DFT results

Formula; Symmetry; System; Theory; Result; experiment
1T-PtSe2; P-3m1, trigonal; +1% axial strain in the [11-20] direction; LAK; theoretical E_gap 0.00 eV; PtSe2 (1T, P-3m1): band gap 0.62 eV (film, bilayer, scanning tunneling spectroscopy)
Y3TaO7; C2221; -; r2SCAN; ΔEf -3.73 eV per atom; -
TePI; P3m1; -; r2SCAN+rVV10; average volume per atom 29.8 Å³ per atom; -
ordered PbSe0.2Te0.8; C2/m, monoclinic; ε_biax = +3% in the (010) plane, all other strains zero; GFN1-xTB (tight binding); "strain energy Es 34.16 meV atom⁻¹; ⟨σ∥⟩ (tension positive) 5.840 GPa"; -